Computed values

We ran rev-vdW-DF2 on atomic hydrogen adsorbed on ruthenium (0001) with oxygen preadsorbed at 12.6 atoms/nm² (1.59 nm² cell) and found that its net adsorbate charge (Bader partitioning of the electron density) is -0.15 e, its adsorption-induced work function change is -0.04 eV and its ω_max of the adsorbate (harmonic) is 1224 1/cm. We ran rev-vdW-DF2 on CCCH(O)O_ads on molybdenum (321) and found that its net adsorbate charge (Bader partitioning of the electron density) is -2.54 e, its work-function difference between the surface with and without the adsorbate, one adsorbate per 1.11 nm² is -0.03 eV and its ω_max of the adsorbate (harmonic) is 2932 1/cm.